First-principles data

Ta3V2Si3C in P6_3/mcm; r2SCAN; incompressibility 226 GPa
Hf3N4 in C2/c; r2SCAN; incompressibility 204 GPa; vs expt.: Hf3N4 (cubic Th3P4 type, I-43d): bulk modulus 250 GPa (approximate, preliminary, pressure derivative fixed at 4)
K2Mo6Se3S3 in P-3; PBEsol; incompressibility 36 GPa
YB3O6 in P1; r2SCAN; incompressibility 61 GPa
La12Mo11O36 in P-1; r2SCAN+U; incompressibility 157 GPa
CsMg4Al8P3Te12 in I-4; r2SCAN; incompressibility 35 GPa
Ag11AlTcO4(PO4)3 in P1; r2SCAN; incompressibility 60 GPa
Cu2ZnGeTe4 in I-42m; r2SCAN+rVV10; incompressibility 57 GPa
DyBO3 in C2/c; r2SCAN; incompressibility 183 GPa
Zr2CN in P4/mmm; r2SCAN; incompressibility 249 GPa
Ca4PoSe3 in R-3m; r2SCAN; incompressibility 47 GPa
Mg4MnO5 in I4/m; r2SCAN+U; incompressibility 164 GPa